Simulation summary

r²SCAN+rVV10 gives RbCsBr2 in No. 123 a first-neighbor distance r(Cs–Br) of 3.53 Å and a first-neighbor distance r(Rb–Br) of 3.53 Å. r2SCAN meta-GGA gives AuCu2MgSc4 in No. 166 a first-neighbor distance r(Sc–Cu) of 2.79 Å, a first-neighbor distance r(Sc–Au) of 2.81 Å and a first-neighbor distance r(Sc–Mg) of 2.95 Å.